According to transition-state theory on optB88-vdW//r²SCAN+rVV10 (no better than guessing on published processes), the initial uptake of bis(ethylcyclopentadienyl)ruthenium after the inhibitor (dimethylamino)trimethylsilane (100 Pa; a layer with a one-molecule gap in each cell wherever it stays, which leaves SiOCH with none) on clean Ru(0001) vs. SiOCH modelled as methylated a-SiO₂ with 2.8 Si-CH₃/nm² and 1.4 OH/nm² (precursor partial pressure 10 Pa) (remark: r2SCAN+rVV10 missed its lab check on sticking probabilities; first steps on ideal surfaces, not a film's selectivity; one patch of a glass that a learned potential made; the limits are for a further step that takes 1 s or no time; the slab may have a lower form; this approach missed its lab check on selectivity; uptake on Ru(0001) may be too high; uptake on SiOCH may be too high) has a log10 uptake-rate ratio, Ru(0001) over SiOCH, at 150 °C (lower bound) of 14.4 and an upper limit of log10(R_Ru(0001)/R_SiOCH) for uptake at 150 °C of 18.1.